DFT results

With HSE06, we obtain for TiHoO3Cl [C2/m] (remark: 4f levels left out) a computed smallest direct gap of 4.94 eV.

Calculations on the rock salt titanium(II) oxide(100) surface with r2SCAN yield a vacuum work function of 1.88 eV. When TiO (phase not stated) is measured, the work function is 4.7 eV (photoemission spectroscopy).